Q: What does r²SCAN+U give for tetragonal BiCrTiO6 [P4_2nm, #102]?
A: The average on-site plus induced spin moment μs per Cr is 3 Bohr magnetons.

Task: estimate the r²SCAN result for triclinic BaTi10S16 [P-1, #2].
Answer: N(EF) 0.38 per eV per atom